formula	symmetry	method	density of states within about 0.4 eV of the Fermi energy [states/eV per atom]
orthorhombic TaSbSe5	Cmcm, no. 63	DFT-PBEsol	0.400